Computed values

fourth transition state in the aqueous cleavage of the Si-N bond of Si(NH2)(OH)2-N(SiH3)2 (a cluster model of silicon nitride) by F⁻ with NH4⁺, 3 further explicit waters, etchant at 1 mol/L, its parts already together, associative path; at this point: Si-N breaks by B3LYP-D4/C-PCM => Si-N bond distance (bond to the leaving group) 2.518 Å, imag. freq. (abs. value) 97 cm⁻¹